DFT results

With r2SCAN+rVV10, we obtain for AuCl (gold monochloride) (space group #139) a density of states N(E) averaged over approximately E<sub>F</sub> ± 0.2 eV of 0.300 states/eV per atom and an average Fermi velocity of 6.023 10⁵ m/s.